## an O vacancy with added NH near the interface of amorphous SiO2 on amorphous InGaZnO4 (model 2), 1.3 Å into the amorphous InGaZnO4 from interface 2
r2SCAN results
remark: one site in one model; a lower structure may be missing; the passivant doesn't stay bonded at the defect; includes a wider rearrangement of the stack; an unsure charge correction; not checked against measurements
binding energy of NH relative to the isolated radical (Fermi energy at the a-InGaZnO4 valence-band maximum, positive if favourable): 2.33 eV

## O vacancy with added NH near the a-HfO2/a-In2O3 interface, a-HfO2 side of interface 1, d = 5.4 Å
HSE06 results
remark: one site in one model; a nearby site is lower; a lower state of another sort isn't counted; a lower structure may be missing; the passivant doesn't stay bonded at the defect; includes a wider rearrangement of the stack; not checked against measurements
E_bind (>0 = bound) relative to free NH•, charge +2 before and after: 2.83 eV
binding energy of NH relative to the isolated radical (Fermi energy at the a-In2O3 valence-band maximum, positive if favourable): 5.62 eV
energy gained on binding a free NH radical with the Fermi energy at midgap in amorphous In2O3: 3.58 eV

## O vacancy with added NH near the a-Al2O3/a-InGa3Zn2O8 interface, a-InGa3Zn2O8 side of interface 1, d = 0.3 Å
r2SCAN results
remark: one site in one model; includes a wider rearrangement of the stack; a lower structure may be missing; not checked against measurements
energy gained on binding a free NH radical with the Fermi energy at midgap in amorphous InGa3Zn2O8: 2.79 eV
energy released on capture of a gas-phase NH radical (E_F = E_VBM + E_g in amorphous InGa3Zn2O8): 4.50 eV

## O vacancy with added NH near the a-HfO2/a-In3GaZn2O8 interface, a-In3GaZn2O8 side of interface 1, d = 0.5 Å
HISS results
remark: one site in one model; not checked against measurements
E_bind (>0 = bound) relative to free NH•, charge 0 before and after: 4.73 eV
energy released on capture of a gas-phase NH radical (E_F = E_VBM + E_g in amorphous In3GaZn2O8): 4.73 eV

## O vacancy with added NH near the a-Al2O3/a-InGaZn4O7 interface, a-Al2O3 side of interface 1, d = 0.2 Å
HISS results
remark: one site in one model; a nearby site is lower; a lower state of another sort isn't counted; a lower structure may be missing; the passivant doesn't stay bonded at the defect; not checked against measurements
E_bind (>0 = bound) relative to free NH•, charge +2 before and after: 2.10 eV
binding energy of NH relative to the isolated radical (Fermi energy at the a-InGaZn4O7 valence-band maximum, positive if favourable): 2.10 eV

## O vacancy with added NH near the a-Al2O3/a-InGaZnO4 interface, a-InGaZnO4 side of interface 1, d = 0.2 Å
r2SCAN results
remark: one site in one model; a lower structure may be missing; the passivant doesn't stay bonded at the defect; includes a wider rearrangement of the stack; an unsure charge correction; not checked against measurements
energy gained on binding a free NH radical with the Fermi energy at midgap in amorphous InGaZnO4: 2.74 eV

## O vacancy with added NH near the a-Al2O3/a-In3GaZn2O8 interface, a-In3GaZn2O8 side of interface 1, d = 0.4 Å
HSE06 results
remark: one site in one model; a lower structure may be missing; not checked against measurements
E_bind (>0 = bound) relative to free NH•, charge +2 before and after: 1.62 eV
energy released on capture of a gas-phase NH radical (E_F = E_VBM + E_g in amorphous In3GaZn2O8): 3.23 eV